Holes in ScBiSr₂O₆ (P2₁/c) was studied in r2SCAN + SOC, where its maximum PF/τ at 300 K equals 25 ×10¹⁰ W/(m K² s), its maximum PF/τ at 600 K equals 31 ×10¹⁰ W/(m K² s) and its maximum PF/τ at 900 K equals 34 ×10¹⁰ W/(m K² s). Ir2AgZn3 (Cmmm) was studied in r2SCAN, where its EFG tensor eigenvalue Vzz for Ir equals -5.62 ×10²¹ V/m², its Ir quadrupolar asymmetry parameter ηQ equals 0.12, its magnitude of CQ(Ir) equals 111 MHz and its highest NQR transition frequency for Ir equals 55.6 MHz. Within r2SCAN, Fe₄NiCuO₈ (C2/m) is found to have a Curie transition temperature of 736 K, a mean-field critical temperature of 1010 K, a Curie-Weiss temperature θCW of -1070 K, a total magnon bandwidth W_mag of 167 meV, a Dsw of 1630 meV Å² and a micromagnetic exchange stiffness of 13 pJ/m. Na2Si2O5 (Pbcn) (at 300 K) was studied in r2SCAN, where its phonon thermal conductivity equals 3.6 W/(m·K), its κ_lat without phonon-isotope scattering equals 3.6 W/(m·K), its κ_lat (grain size 100 nm) equals 2.9 W/(m·K), its lattice thermal diffusivity equals 1.7 mm²/s and its mode-heat-capacity-weighted average anharmonic linewidth as a percentage of frequency equals 2.9. Ir₂NiCr (Pmmm) was studied in r2SCAN + SOC, where its nickel orbital moment m_orb for S ∥ c equals 0.023 μ_B, its iridium orbital moment m_orb for S ∥ c equals 0.038 μ_B and its Ir orbital magnetic moment (spin quantization axis along b) equals 0.033 μ_B. Within r2SCAN, ordered TaW₀.₇₅Mo₀.₂₅ (Pmmm) is found to have a minimum principal-axis bare plasma energy ħω_p,min of 7.09 eV and a lowest plasmon excitation energy of 14.97 eV. Within r2SCAN, Ir₂RuNb₃ (Cmmm) is found to have an EFG tensor eigenvalue Vzz for Ir of 9.24 ×10²¹ V/m² and an Ir quadrupolar asymmetry parameter ηQ of 0.00. PdRb₂F₆ (P6₃mc) was studied in r2SCAN, where its root-mean-square displacement of rubidium along the c axis at 298 K equals 0.147 Å, its 298 K rms displacement ⟨u_⊥c²⟩^(1/2) of rubidium atoms equals 0.137 Å, its root-mean-square displacement of palladium along the c axis at 298 K equals 0.118 Å, its 298 K rms displacement ⟨u_⊥c²⟩^(1/2) of palladium atoms equals 0.110 Å, its root-mean-square displacement of fluorine along the c axis at 298 K equals 0.158 Å and its 298 K rms displacement ⟨u_⊥c²⟩^(1/2) of fluorine atoms equals 0.149 Å. O on F's site in AsSF (P21/m) (in the growth that favours it most) was studied in r2SCAN+rVV10 with HSE06 band edges (remark: further charges may be stable), where its defect formation energy at mid-gap equals 0.63 eV. Within r2SCAN, Zr3Fe2Pd (P4/mmm) is found to have a mean spins by Hirshfeld partitioning (Fe) of 1.70 μB. Within r2SCAN + SOC, Cu₃Pd₁₂Co (P4/mmm) is found to have a m_orb(Co) for M ∥ a of 0.082 μ_B. AuInF6 (P41212) was studied in r2SCAN, where its EFG tensor eigenvalue Vzz for Au equals -22.0 ×10²¹ V/m², its Au quadrupolar asymmetry parameter ηQ equals 0.26, its magnitude of CQ(Au) equals 292 MHz and its highest NQR transition frequency for Au equals 147 MHz. Within r2SCAN+rVV10, ordered Mg₀.₇₅Hg₀.₂₅Se (Pmn2₁) is found to have an rms atomic displacement of magnesium per Cartesian direction at 0 K of 0.062 Å, an rms atomic displacement of mercury per Cartesian direction at 0 K of 0.046 Å and an rms atomic displacement of selenium per Cartesian direction at 0 K of 0.047 Å. Al₂AuZr₂ (P4/mbm) was studied in r2SCAN, where its magnitude of CQ(Au) equals 46.0 MHz and its highest NQR transition frequency for Au equals 23.0 MHz. Within r2SCAN, Au₂MnZr₆ (P6̄2m) is found to have a mean spins by Hirshfeld partitioning (Mn) of 1.95 μB. Within r2SCAN, the 193Ir Mössbauer spectrum of Al₁₂IrMg₁₆ (R3m) is found to have an Ir quadrupole splitting of -0.15 mm/s.